Calculated properties

ordered Sc$_{0.5}$Ga$_{0.5}$N (P$\bar{4}$m2) by LDA → CBM effective mass 0.35 m0
W3MoSe8 (Imm2), +1% biaxial strain in the (001) plane by r2SCAN+rVV10 (remark: doubtful) → CBM effective mass 0.50 m0
In$_2$Sb$_2$S$_3$Te$_2$Se, nanosheet, lattice parameters set to Bi$_2$Sb$_2$S$_3$Te$_2$Se values by AM05 → CBM effective mass 0.19 m0
Ba3SrZr2O8 (Amm2) by r2SCAN (remark: doubtful) → CBM effective mass 0.55 m0
AlB$_3$N$_2$As$_2$ (Pmm2), under 4 GPa by LDA (remark: doubtful: the gap is so narrow that the bands may be inverted) → CBM effective mass 0.40 m0
B$_7$P$_3$Sb$_4$ (R3m) by PW91 → CBM effective mass 0.38 m0
ZnSb$_2$TiS$_6$ (R3) by PBEsol+U (remark: doubtful) → CBM effective mass 1.47 m0
W3MoS8 (Imm2) by r2SCAN (remark: doubtful) → CBM effective mass 0.55 m0
TiPt$_2$S$_2$Se$_4$, nanosheet, uniaxially strained by -1% along a shortest lattice vector by LDA (remark: doubtful: the k-points may have missed a band edge, or a crossing of bands) → CBM effective mass 0.96 m0
Ag$_2$PbO$_2$ (silver plumbite) (C2/c), -4.5% equibiaxial strain in (001), other strain components zero by r2SCAN → CBM effective mass 0.41 m0
BaSrTi2O6 (Fm-3m), -0.75% uniaxial strain along [111] by PBEsol → CBM effective mass 0.56 m0
orthorhombic perovskite cadmium metastannate by PBE+D3 → CBM effective mass 0.13 m0